Simulation summary

Crystal; Symmetry; Theory; Calculated bandgap energy [eV]
TaSbO5; Cc; PBEsol; 2.03